First-principles data

formula  space group  theory  V/N [Å³/atom]
Al2Ge2Sr  I4/mmm  r2SCAN meta-GGA  22.4
CrGa2Pd4Sc  P4/mmm  r2SCAN meta-GGA  15.1
PbSe2  C2/m  r2SCAN+rVV10  30.0
AuIn3Zr12  P4/mmm  r2SCAN meta-GGA  21.9